Computed values

orthorhombic NbTi3C4 (Cmmm, no. 65) by HISS → DOS near EF (about ±0.2 eV) 0.148 states/eV per atom
Ti2TaAl (Fm-3m) by DFT-PBEsol → DOS near EF (about ±0.2 eV) 1.029 states/eV per atom, mean Fermi speed 3.099 10⁵ m/s, polycrystalline shear modulus in the Voigt-Reuss-Hill approximation 56.37 GPa, VRH Young's modulus 149.6 GPa, elastic stiffness coefficient c11 188.0 GPa, elastic stiffness coefficient c12 122.7 GPa
tetragonal TaNiRhZn (I-4m2, no. 119), cell parameters taken from TaIrRhZn by LDA (VWN) → DOS near EF (about ±0.2 eV) 0.891 states/eV per atom, mean Fermi speed 1.997 10⁵ m/s, maximum local spin moment 0.000 μ_B
PbGe3 (R-3m) by DFT (r2SCAN) → DOS near EF (about ±0.2 eV) 0.110 states/eV per atom
hexagonal LaIr2Al3 (P6/mmm, no. 191) by vdW-DF3-opt1 → DOS near EF (about ±0.2 eV) 0.605 states/eV per atom
rhombohedral SrCa2Zn2Ga2 (R-3m, no. 166) by DFT-PBEsol → DOS near EF (about ±0.2 eV) 0.400 states/eV per atom, polycrystalline shear modulus in the Voigt-Reuss-Hill approximation 26.14 GPa, VRH Young's modulus 62.70 GPa, elastic stiffness coefficient c11 93.22 GPa, elastic stiffness coefficient c12 20.82 GPa, elastic stiffness coefficient c13 22.11 GPa
orthorhombic Ag4Al3 (Immm, no. 71), +2% (001) biaxial strain by DFT (r2SCAN) → DOS near EF (about ±0.2 eV) 0.264 states/eV per atom, E_strained − E_unstrained 6.260 meV per atom, average of the two in-plane principal stresses (tension taken as positive) 3.040 GPa
tetragonal LuMo5 (P4/mmm, no. 123), uniaxially strained by -1% along [100] by WC → DOS near EF (about ±0.2 eV) 0.763 states/eV per atom
Ti3Zn2Al (P4/mmm) by hybrid DFT (HSE06) → DOS near EF (about ±0.2 eV) 0.680 states/eV per atom
InAu2Sb (Pm), +0.75% uniaxial strain along [010] by vdW-DF3-opt1 → DOS near EF (about ±0.2 eV) 0.403 states/eV per atom, mean Fermi speed 8.970 10⁵ m/s
tetragonal ScCuAg (I4mm, no. 107) by BEEF-vdW → DOS near EF (about ±0.2 eV) 0.429 states/eV per atom, mean Fermi speed 4.797 10⁵ m/s
BaAg2Si2 (I4/mmm), +1% biaxial strain in the (110) plane by DFT (r2SCAN) → DOS near EF (about ±0.2 eV) 0.350 states/eV per atom, E_strained − E_unstrained 1.730 meV per atom, average of the two in-plane principal stresses (tension taken as positive) 1.277 GPa
orthorhombic BaSbAs (Cmmm, no. 65), at 4.5 gigapascals by WC (remark: doubtful) → DOS near EF (about ±0.2 eV) 0.306 states/eV per atom
HfZrCB (P4/mmm) by SCAN → DOS near EF (about ±0.2 eV) 0.346 states/eV per atom, mean Fermi speed 7.030 10⁵ m/s
L12 HfPt3 by vdW-DF2 → DOS near EF (about ±0.2 eV) 0.188 states/eV per atom, mean Fermi speed 3.032 10⁵ m/s
cubic CuSn2 (Fm-3m, no. 225) by rSCAN (remark: doubtful) → DOS near EF (about ±0.2 eV) 0.449 states/eV per atom, mean Fermi speed 11.50 10⁵ m/s
tetragonal Pt2CoAl (P4/mmm, no. 123) by optPBE-vdW → DOS near EF (about ±0.2 eV) 1.072 states/eV per atom, mean Fermi speed 2.217 10⁵ m/s, spin polarisation near the Fermi level -71.29 %, maximum local spin moment 1.566 μ_B
tetragonal Ta3W2Mo (P4/mmm, no. 123) by LDA (VWN) → DOS near EF (about ±0.2 eV) 0.715 states/eV per atom
hexagonal close-packed ruthenium, uniaxially strained by +1% along [1-100] by MS2 → DOS near EF (about ±0.2 eV) 0.792 states/eV per atom, mean Fermi speed 6.518 10⁵ m/s
orthorhombic Ag2MgGeS2Te2 (Fmm2, no. 42) by DFT-PBEsol → DOS near EF (about ±0.2 eV) 0.059 states/eV per atom, polycrystalline shear modulus in the Voigt-Reuss-Hill approximation 14.43 GPa, VRH Young's modulus 39.57 GPa, polycrystalline Poisson's ratio ν (Hill average) 0.371, polycrystalline longitudinal sound velocity 3.735 km s⁻¹, polycrystalline transverse sound velocity 1.690 km s⁻¹
tetragonal CaLa2Mg (P4/mmm, no. 123), cell parameters taken from CaLa2Zn by DFT-PBEsol → DOS near EF (about ±0.2 eV) 0.995 states/eV per atom, mean Fermi speed 2.748 10⁵ m/s, Drude ħω_p (rms average over x, y and z) 2.861 eV, Drude plasma frequency for light polarized in the basal plane 2.964 eV, c-axis Drude plasma frequency 2.643 eV, ⟨ρλ⟩ (orientational average) 21.77 10⁻¹⁶ Ω m²
rhombohedral Nb2N (diniobium nitride) (R-3m, no. 166), at 8 gigapascals by DFT (LDA) → DOS near EF (about ±0.2 eV) 0.679 states/eV per atom, mean Fermi speed 4.432 10⁵ m/s
CaNi3 (R-3m) by PBEsol+U → DOS near EF (about ±0.2 eV) 0.973 states/eV per atom, mean Fermi speed 2.746 10⁵ m/s
RbCoF6 (R-3m), on the lattice of RbIrF6 by DFT (LDA) → DOS near EF (about ±0.2 eV) 0.807 states/eV per atom, spin polarisation near the Fermi level -100 %, maximum local spin moment 1.295 μ_B